Computed values

Compound	Space group	Functional	Magnetization M [Bohr magnetons per atom]
hexagonal LaAlGe	P63/mmc, no. 194	r2SCAN	0.0
orthorhombic RaTeI	Pnma, no. 62	r²SCAN+rVV10	0.0
hexagonal LiThB	P-62m, no. 189	PBE	0.0
orthorhombic Ta3O7F	Pmmn, no. 59	r²SCAN+rVV10	0.0
Pd2AgAu	I4/mmm	r2SCAN	0.0
hexagonal PbNbSe2	P-6m2, no. 187	r2SCAN	0.0
LiSc2Ir	P4/mmm	r2SCAN	0.0
cubic LiBiS2	Fd-3m, no. 227	HSE06	0.0